HgPbSSe [P6_3mc, no. 186] | hybrid DFT (HSE06) | theoretical direct band gap 1.293 eV
zirconium tantalum niobium nitride ZrTaNb2N4 [P4mm, no. 99] | M06-SX | theoretical energy band gap 0.00 eV